Calculated properties

We ran LAK on TaCrSr₂O₆ in P4/mbm (spins ferromagnetic) and found that its maximum spin magnetic moment on a single atom is 2.763 μB.

We ran r2SCAN-L on MnGeF4 in R-3m and found that its maximum spin magnetic moment on a single atom is 4.640 μB.

When RhSeSO₈ in Cm (at 4 GPa) is calculated with vdW-DF-C09, the maximum spin magnetic moment on a single atom is 0.502 μB.

When Pd₅Ni in C2/m is calculated with r²SCAN, the maximum spin magnetic moment on a single atom is 1.127 μB.

We ran sX-LDA on VBaNaF₆ in P312 (-0.5% biaxial strain in the (0001) plane) and found that its maximum spin magnetic moment on a single atom is 1.924 μB.

We ran r²SCAN on VBa₂O₃H in Immm (at 12 GPa) (remark: doubtful: the result may have an error that comes from the set-up or the analysis) and found that its maximum spin magnetic moment on a single atom is 1.405 μB.

We ran LDA on FeTeCl₇ in P1 and found that its maximum spin magnetic moment on a single atom is 3.579 μB.

When C₈H₁₂Cl₄N₄O₂V₂ in P1̄ is calculated with PBEsol+SOC, the maximum spin magnetic moment on a single atom is 0.923 μB and the maximum on-site orbital magnetic moment (absolute value) is 0.010 μB.